DFT results

r2SCAN gives Fe2SrAsN [Cmcm, #63] a N quadrupolar coupling constant C_Q (absolute value) of 0.470 MHz and a highest nuclear quadrupole resonance frequency of nitrogen of 0.360 MHz.

r2SCAN+U gives Co2CuF6 [P42/mnm, #136] a main component V_zz of the EFG tensor at Cu of 27.7 ×10²¹ V/m², an asymmetry parameter η of the Cu EFG tensor of 0.26, a Cu quadrupolar coupling constant C_Q (absolute value) of 147 MHz, a highest nuclear quadrupole resonance frequency of copper of 74.5 MHz, a main component V_zz of the EFG tensor at Co of -9.36 ×10²¹ V/m² and an asymmetry parameter η of the Co EFG tensor of 0.29.

r2SCAN gives Cs2B6H6 [Fm-3m] a ⟨q_Bader⟩(Cs) of 0.86 e, a ⟨q_Bader⟩(B) of 0.40 e and a ⟨q_Bader⟩(H) of -0.69 e.

r2SCAN+rVV10 predicts that BeZnTe2 [Pmc21, #26] has a bulk elastic modulus of 56 GPa.

r2SCAN gives InNi2Mg3La2 [Cm, #8] a formation energy of -0.33 eV/atom.

r2SCAN gives AuYLaSi3 [Fmmm, #69] a real part of the dielectric constant at a wavelength of 633 nm of 6.2 and an imaginary part of the dielectric function at 633 nm of 22.

r2SCAN predicts that Pb6In10S21 [C2/m] has an E above hull of 2 meV atom⁻¹, a cohesive energy of 3.52 eV/atom, a calculated density of 5.99 g/cm3 and an energy of formation including the spin-orbit interaction of -0.699 eV/atom.

r2SCAN gives In3RuY [Pm-3m, #221] a modulus of rigidity of 46.9 GPa, an elastic modulus (E) of 121 GPa, a Poisson's ratio σ of 0.30, a calculated density of 8.35 g/cm3, a bulk modulus under hydrostatic loading of 99.0 GPa and a Ranganathan–Ostoja-Starzewski anisotropy index of 1.1.

r2SCAN predicts that CoV3Zr2 [Amm2, #38] has a ⟨q_Bader⟩(Zr) of 1.11 e, a ⟨q_Bader⟩(V) of -0.27 e and a ⟨q_Bader⟩(Co) of -1.42 e.

r2SCAN+rVV10 predicts that Cs2LiEuCl6 [Fm-3m] has an electron effective mass of 5.50 mₑ.

r2SCAN predicts that Al2Au2Sm [P4/nmm, #129] has a closest Au–Al contact distance of 2.48 Å and a closest Sm–Al contact distance of 3.32 Å.

r2SCAN predicts that Mn3Ge5 [P-4n2, #118] has a Mn 3d partial density of states at the Fermi level per eV per Mn atom of 0.99, a Ge 4s partial density of states at the Fermi level per eV per Ge atom of 0.029 and a Ge 4p partial density of states at the Fermi level per eV per Ge atom of 0.23.

r2SCAN predicts that Ir4RhY2B4 [Fmmm, #69] has a real part of the dielectric constant at a wavelength of 633 nm of 6.4 and an imaginary part of the dielectric function at 633 nm of 20.

r2SCAN predicts that Sn4Pt2Ni [R-3m, #166] has a formation energy of -0.41 eV/atom.

r2SCAN gives InPd8Ba3 [R3m, #160] a shortest Pd–Pd distance of 2.73 Å, a closest Pd–In contact distance of 3.15 Å and a closest Ba–Pd contact distance of 3.17 Å.

r2SCAN+U gives VNb2Ba3O9 [P-3m1, #164] a bulk/shear modulus ratio of 1.53, a longitudinal wave velocity of 6.53 km/s, a v_t of 3.86 km/s, a v_m of 4.28 km/s, a Debye temperature T_D of 533 K and a κ_L,min of 1.4 W/m-K.

r2SCAN+rVV10 predicts that C40H24F4N2O8Ru2 [P-1, #2] has an atomic volume of 11.8 Å³ per atom.

r2SCAN gives InPdRhLa [P-6m2, #187] a main component V_zz of the EFG tensor at In of 17.2 ×10²¹ V/m², an asymmetry parameter η of the In EFG tensor of 0.00, an In quadrupolar coupling constant C_Q (absolute value) of 321 MHz and a highest nuclear quadrupole resonance frequency of indium of 53.4 MHz.

r2SCAN predicts that TlNa2K3F6 [C2/m, #12] has a b-axis electron effective mass of 0.32 mₑ, an electron effective mass at 5° from [10−1] of 27 mₑ and a m_e* at 28° from the ab-plane normal of 29 mₑ.

r2SCAN+rVV10 gives CuC5N2H5I [P-1, #2] a calculated E_g^dir (with SOC) of 0.68 eV.

r2SCAN gives ZrSc2As3 [Pnma, #62] a calculated bandgap of 0.00 eV.

r2SCAN+rVV10 gives COSCl2 [P21/c, #14] an electron effective mass of 2.10 mₑ.

r2SCAN gives In6YLa [P-6m2, #187] a La 5d partial density of states at the Fermi level per eV per La atom of 0.44, a La 4f partial density of states at the Fermi level per eV per La atom of 0.11, an Y 4d partial density of states at the Fermi level per eV per Y atom of 0.52, an In 5s partial density of states at the Fermi level per eV per In atom of 0.052 and an In 5p partial density of states at the Fermi level per eV per In atom of 0.23.

r2SCAN+rVV10 predicts that MnLaCsTe3 [Cmcm, #63] has an average Bader volume per Cs atom of 40.2 Å^3, an average Bader volume per La atom of 23.3 Å^3, an average Bader volume per Mn atom of 16.8 Å^3 and an average Bader volume per Te atom of 50.9 Å^3.